Simulation summary

DFT-r2SCAN run on orthorhombic CoFeTi₆ in Amm2 finished: theoretical band gap = 0.00 eV
DFT-HSE06 run on C14H14O7Zn in P21 finished: theoretical band gap = 3.59 eV
DFT-r2SCAN run on HgPd3O6 in Cmmm finished: theoretical band gap = 0.12 eV
DFT-HSE06 run on monoclinic Br₆CeK₃ in P2₁/c finished: theoretical band gap = 4.85 eV
DFT-HSE06 run on hexagonal GaO₃Y in P6₃cm finished: theoretical band gap = 4.74 eV
r²SCAN+rVV10 run on trigonal Br₉Cs₃GeSn₂ in P3̄m1 finished: theoretical band gap = 0.47 eV
DFT-r2SCAN run on V3FeRu2 in P4/mmm finished: theoretical band gap = 0.00 eV
DFT-HSE06 run on C6H12N5NaO5 in P-1 finished: theoretical band gap = 3.81 eV